First-principles data

Task: estimate the GGA-PBEsol result for amorphous Mo36Si54O10 (melt-quenched) (remark: its elements have begun to separate, so it may depend on the cell's size; a learned potential made the glass).
Answer: density of states at the Fermi energy N(EF) 0.44 states/(eV atom)

Task: estimate the PBEsol + non-self-consistent spin-orbit coupling on rescaled r2SCAN geometries result for a free-standing (111) nanofilm (thickness 5 nm) of Au (Fm-3m, cubic) (21-layer slab).
Answer: DOS at EF 0.303 states/(eV atom)

Task: estimate the r2SCAN on PBEsol geometries result for antisite disorder in Al3Zr (Pm-3m) (long-range order parameter 0.00, where 1 is ordered and 0 random) (remark: the lattice partly rebuilt itself on relaxing; a cell changed shape, which a film might not allow).
Answer: DOS at EF 0.44 states/(eV atom) and ΔE per atom with respect to the ideal crystal 0.261 eV per atom

Q: What does r²SCAN give for a free-standing (0001) nanofilm (thickness 1.9 nm) of VSi2 (P6222, hexagonal) (9-layer slab) (remark: magnetic here, unlike the bulk, perhaps spuriously)?
A: The DOS at EF is 0.423 states/(eV atom).

Q: What does LDA on PBEsol geometries give for random substitution of aluminum by hafnium in AlNi (Pm-3m, cubic) (defect-to-lattice-site ratio 11.8:100, corresponding to 24% of the aluminum positions) (remark: not fully relaxed)?
A: The DOS at EF is 0.47 states/(eV atom).

Q: What does RPBE on rescaled r2SCAN geometries give for a free-standing (110) nanofilm (thickness 0.62 nm) of OsSi (Pm-3m, cubic) (3-layer slab)?
A: The DOS at EF is 0.608 states/(eV atom).

Q: What does PBEsol on rescaled r2SCAN geometries give for a free-standing 1.21 nm thick (110) film of Rh (Fm-3m) (9 atomic layers, with 9.8 H atoms/nm² adsorbed in an ordered layer on the top face) (remark: functionals differ widely on its moments)?
A: The electronic density of states D(EF) per atom of the conducting material is 1.35 states/(eV atom).

Q: What does GGA-PBEsol give for random substitution of molybdenum by chlorine in Mo (Im-3m, cubic) (concentration of 3.0 per 100 host sites)?
A: The DOS at EF is 0.59 states/(eV atom).

Task: estimate the GGA-PBEsol result for amorphous Ta36Al54C10 (a-Ta36Al54C10) (generated by melt quenching) (remark: a learned potential made the glass).
Answer: density of states at the Fermi energy N(EF) 0.44 states/(eV atom)

Task: estimate the r2SCAN on PBEsol geometries result for random substitution of silicon by nickel in Ni3Si (Pm-3m, cubic) (defect concentration 23% on the Si sublattice, 5.8 per 100 sites overall, FM starting configuration) (remark: this functional tends to overestimate metals' moments).
Answer: DOS at EF 0.84 states/(eV atom)

Task: estimate the PBEsol on rescaled r2SCAN geometries result for a free-standing (111) nanofilm (thickness 2.97 nm) of TaC (Fm-3m, cubic) (atomic layers: 23, termination: Ta on both faces).
Answer: DOS at EF 0.356 states/(eV atom)

Q: What does r²SCAN give for a freestanding NW (wire axis ∥ [10-10], D = 0.97 nm) of NbSi2 (P6222, hexagonal) (42 atoms per unit cell, composition Nb14Si28)?
A: The DOS at EF is 0.386 states/(eV atom).

Q: What does LDA on PBEsol geometries give for random substitution of iridium by chlorine in AlIr (Pm-3m, cubic) (defect-to-lattice-site ratio 6.1:100, corresponding to 12% of the iridium positions) (remark: many defects may have changed form on relaxing; not fully relaxed)?
A: The DOS at EF is 0.20 states/(eV atom).

Task: estimate the LDA on PBEsol geometries result for random substitution of hafnium by copper in HfN (Fm-3m, cubic) (defect-to-lattice-site ratio 12.0:100, corresponding to 24% of the hafnium positions) (remark: the lattice partly rebuilt itself on relaxing; not fully relaxed).
Answer: DOS at EF 0.15 states/(eV atom)

Q: What does RPBE on rescaled r2SCAN geometries give for a free-standing (10-10) nanofilm (thickness 0.71 nm) of Ta2N (P-3m1, trigonal) (8 atomic layers, symmetric Ta termination, as-cut d12 = 0.89 Å to the subsurface Ta layer) (remark: functionals differ widely on its moments)?
A: The DOS at EF is 0.836 states/(eV atom).

Task: estimate the r²SCAN result for a freestanding NW (wire axis ∥ [110], D = 1.14 nm) of AlTi (P4/mmm, tetragonal) (4-atom-cell indexing, 18-atom axial period of stoichiometry Al9Ti9) (remark: magnetic here, unlike the bulk, perhaps spuriously; another spin state competes).
Answer: DOS at EF 0.442 states/(eV atom)

Q: What does GGA-PBEsol give for random substitution of nitrogen by sulfur in TiN (Fm-3m, cubic) (defect-to-lattice-site ratio 2.9:100, corresponding to 6% of the nitrogen positions)?
A: The DOS at EF is 0.41 states/(eV atom).

Task: estimate the LDA on PBEsol geometries result for random substitution of iridium by zinc in Ir (Fm-3m, cubic) (concentration of 2.9 per 100 host sites).
Answer: DOS at EF 0.88 states/(eV atom)

Task: estimate the PBEsol + non-self-consistent spin-orbit coupling on rescaled r2SCAN geometries result for a freestanding NW (wire axis ∥ [110], D = 0.8 nm) of Pt2Si (I4/mmm, tetragonal) (18 atoms per unit cell, composition Pt12Si6).
Answer: broadened density of states at the Fermi level (EF in the band gap) 0.195 states/(eV atom)

Q: What does GGA-PBEsol give for randomly placed Ag atoms on Al sites in CuAl2 (I4/mcm) (6.2 per 100 lattice sites, or 9% of the Al sites)?
A: The DOS at EF is 0.36 states/(eV atom).

Task: estimate the GGA-PBEsol result for amorphous Ti60B15N25 (melt-quenched) (remark: some light atoms bonded to each other; a learned potential made the glass).
Answer: density of states at the Fermi energy N(EF) 0.63 states/(eV atom)

Q: What does LDA on PBEsol geometries give for randomly placed Sn atoms on Si sites in NiSi (Pnma) (12.0 per 100 lattice sites, or 24% of the Si sites)?
A: The DOS at EF is 0.30 states/(eV atom).